{"compound": "Ca3S2Se", "space_group": "P-6m2, no. 187", "method": "SCAN", "atomic volume [Å³/atom]": 24.4}